DFT results

Within vdW-DF-cx, a neutral vacancy on the Zr sublattice (V(Zr)) in Hf3P4Zr in P3m1, trigonal (32-atom cell) is found to have a density of states within about 0.4 eV of the Fermi level of 0.340 states/eV per atom.

GeNbPt in P-6m2, hexagonal was studied in rev-vdW-DF2, where its density of states within about 0.4 eV of the Fermi level equals 0.691 states/eV per atom.

Within BEEF-vdW, Sb at a substitutional site (Sb(Al)) in Al in I4/mmm, tetragonal (1 in 36) is found to have a density of states within about 0.4 eV of the Fermi level of 0.399 states/eV per atom.

Within optPBE-vdW, a neutral Pd antisite on the Ni site (Pd(Ni)) in NiPdSrZn in R3m, rhombohedral (32-atom cell) is found to have a density of states within about 0.4 eV of the Fermi level of 0.493 states/eV per atom.